formula; case; theory; remark; energy of the segregated solute minus that of the solute on a substitutional site in bulk RuAl [eV]
Cu substituting for Ru at the Σ5 (310)[001] symmetric tilt grain boundary in CsCl-type RuAl; substituting for Ru 3.2 Å from the boundary plane, one solute atom per 0.84 nm²; r²SCAN; not checked against measurements; 0.29